Simulation summary

- Ru<sub>2</sub>Pt (I4/mmm, no. 139): r²SCAN DOS at E<sub>F</sub> with SOC 0.82 per eV per atom, cohesive energy including spin-orbit coupling 5.80 eV atom⁻¹
- Sc4Pd3Au2 (C2/m): r²SCAN DOS at E<sub>F</sub> with SOC 0.53 per eV per atom
- Ba<sub>2</sub>Pt<sub>4</sub>AuAs<sub>3</sub> (P-4m2, no. 115): r²SCAN DOS at E<sub>F</sub> with SOC 0.44 per eV per atom
- La3Au5 (Fdd2): r²SCAN DOS at E<sub>F</sub> with SOC 0.65 per eV per atom
- La<sub>3</sub>Ni<sub>2</sub>Au<sub>4</sub> (C2/m, no. 12): r²SCAN DOS at E<sub>F</sub> with SOC 0.71 per eV per atom
- MnPd15Au4 (P4/mmm): r²SCAN DOS at E<sub>F</sub> with SOC 1.02 per eV per atom
- HfPd<sub>5</sub>Ge (P4/mmm, no. 123): r²SCAN DOS at E<sub>F</sub> with SOC 0.19 per eV per atom
- Zr<sub>2</sub>Pt<sub>9</sub>Ge (P4/mmm, no. 123): r²SCAN DOS at E<sub>F</sub> with SOC 0.21 per eV per atom
- V<sub>3</sub>WAl<sub>2</sub>C<sub>2</sub> (P3m1, no. 156): r²SCAN DOS at E<sub>F</sub> with SOC 0.52 per eV per atom, cohesive energy including spin-orbit coupling 5.94 eV atom⁻¹
- Ba<sub>2</sub>MgAu (P4/mmm, no. 123): r²SCAN DOS at E<sub>F</sub> with SOC 1.02 per eV per atom
- HfAgZn14 (Amm2): r²SCAN DOS at E<sub>F</sub> with SOC 0.24 per eV per atom
- La<sub>2</sub>PtZn<sub>3</sub>Al<sub>4</sub> (P-4m2, no. 115): r²SCAN DOS at E<sub>F</sub> with SOC 0.39 per eV per atom, cohesive energy including spin-orbit coupling 3.80 eV atom⁻¹